Computed values

| Formula | Case | Method | Remark | Result |
|---|---|---|---|---|
| the aqueous oxidation of the Si-Ge bond of SiH2-Ge on an edge of a ten-atom cage cut from silicon and capped with H, as on a (100) face, with Si elsewhere (a cluster model of SiGe) by H2O2 | 3 further explicit waters, etchant at 1 mol/L, multistep oxidation | r2SCAN-D4/SMD//B3LYP-D4 | this method missed its lab check; ωB97M-V's barriers for Ge and SiGe are far above those from measured etch rates | activation free energy at 25 °C (largest rise from the reactants or any earlier minimum) 84.0 kJ mol⁻¹; log10 of the Eyring rate constant per bond (s⁻¹) at 25 °C and 1 M etchant -1.9 |
| protonolysis reaction Al(C2H5)F2(g) + HF(g) → AlF3(g) + C2H6(g) | - | CCSD(T)//ωB97X-D3(BJ) | - | H(products) − H(reactants) at 298 K -174.6 kJ mol⁻¹ |